Formula & Symmetry & Method & Result & measured \\
\hline
Ga30Au4PtY5 & P4/m & r²SCAN & ρ 7.70 g/cm³; energy above the convex hull of competing phases 42 meV per atom; cohesive energy 3.50 eV per atom; density of states at the Fermi level 0.25 per eV per atom & - \\
BaSeF & C2/m & r²SCAN & ρ 5.18 g/cm³; energy above the convex hull of competing phases 56 meV per atom; cohesive energy 4.66 eV per atom; density of states at the Fermi level 0.06 per eV per atom & - \\
CdK2GeO4 & Pca21 & r2SCAN+rVV10 & ρ 4.16 g/cm³; cohesive energy 4.13 eV per atom & - \\
Sc3AlH & Pm-3m & r²SCAN & ρ 3.09 g/cm³; energy above the convex hull of competing phases 69 meV per atom; density of states at the Fermi level 0.60 per eV per atom & - \\
Ti2MgO4 & P41 & r2SCAN+U & ρ 3.90 g/cm³; energy above the convex hull of competing phases -13 meV per atom & Ti2MgO4 (spinel, Fd-3m): density = 4.05 g/cm³ (pycnometry) \\
magnesium tetraboride & P6/mmm & r2SCAN+rVV10 & ρ 2.64 g/cm³; cohesive energy 5.27 eV per atom; density of states at the Fermi level 0.172 per eV per atom & MgB4 (Pnma): density = 2.495 g/cm³ (pycnometry) \\
Sc2ZnO4 & Fd-3m & r²SCAN & ρ 4.38 g/cm³; energy above the convex hull of competing phases 41 meV per atom; cohesive energy 6.17 eV per atom & - \\
Sn3Ag4 & R-3m & GGA-PBEsol & ρ 9.16 g/cm³; energy above the convex hull of competing phases 86 meV per atom; density of states at the Fermi level 0.34 per eV per atom & - \\
Cu13Al2SnS16 & I-42m & OFR2 & ρ 4.41 g/cm³; density of states at the Fermi level 0.75 per eV per atom & - \\
BaAg4Cd & P6/mmm & GGA-PBEsol & ρ 7.99 g/cm³; energy above the convex hull of competing phases 81 meV per atom; density of states at the Fermi level 0.42 per eV per atom & - \\
PdCs6H2 & P-3m1 & r2SCAN+rVV10 & ρ 2.54 g/cm³; energy above the convex hull of competing phases 29 meV per atom; cohesive energy 1.68 eV per atom; density of states at the Fermi level 0.62 per eV per atom & - \\
Cu2La2O5 & Pbam & r2SCAN+U & ρ 7.10 g/cm³; energy above the convex hull of competing phases 17 meV per atom & - \\